Task: estimate the PBEsol+D3 result for cubic RbCdF$_{3}$ in Pm$\bar{3}$m.
Answer: volume 17.0 Å³/atom